Within r²SCAN+SOC, a lithium-for-zinc substitution in BaMgZn₂Ga₂ (P3̄m1, no. 164) (1-in-18 replacement) is found to have a substitutional energy of 0.14 eV.

Zn substituting for Au in Ti6PtAu (Pm-3) (1 in 4) was studied in optB88-vdW, where its density of states within about 0.4 eV of the Fermi energy equals 1.209 states/eV per atom.

Within r²SCAN, BaFeTeO₆ (P312, no. 149) is found to have a length of lattice vector a of 5.169 Å, a lattice parameter c of 5.780 Å, a D_calc of 5.175 g/cm³, an average nearest-neighbor distance ⟨d_NN⟩ of 2.017 Å and a minimum interatomic distance of 1.930 Å.

The (010) surface of σ-nickel pyrophosphate (P2₁/c, no. 14) (9.8 Å slab) was studied in BEEF-vdW (remark: not the ground state; doubtful: it includes the strain energy of another functional's geometry), where its E_surf equals 0.49 J m⁻².